Calculated properties

| compound | symmetry | case | method | remark | ²⁹Si HFC Axx (principal value of smallest magnitude) [MHz] | median-magnitude eigenvalue of A(²⁹Si) [MHz] | largest-magnitude principal value of the ²⁹Si hyperfine tensor [MHz] |
|---|---|---|---|---|---|---|---|
| α-alumina | No. 167 | Si_Al–Cl_O pair, charge -1, spin 1/2, about C1 symmetry, nucleus: Si with 3 O at 1.84 to 2.03 Å, part of the defect and with the most spin | HSE06 | the isotropic part lacks core polarization | -747 | -749 | -985 |